- rhombohedral SbSiTe3 (space group R-3, no. 148): DFT (r2SCAN) electronic permittivity by r2SCAN 15.54